Calculated properties

Compound	Space group	Method	Calculated band gap [eV]
K2MnH6	Fm-3m, no. 225	DD-r²SCANH	5.9
CuAuInAlTe4	C2, no. 5	HSE06	0.8